Task: estimate the DFT-PBE result for GdGa2AlO6 (Cm).
Answer: ⟨d⟩ from the Gd site to its 6 NNs 2.280 Å